According to r²SCAN+rVV10, the etch step (*Ge)2GeF2 → the surface without it + GeF2(g) (GeF2 leaving; once the site has reacted with 1 HF) on Ge(111) surface with each topmost Ge atom bonded to one H atom (1.25 nm² slab model) (remark: the saddle covers only part of the step; the saddle may be that of another motion) has a Ge-Ge distance at the transition state (a bond that the reaction breaks, shorter of two) of 2.97 Å and a Ge-Ge distance at the transition state (a bond that the reaction breaks, longer of two) of 3.61 Å.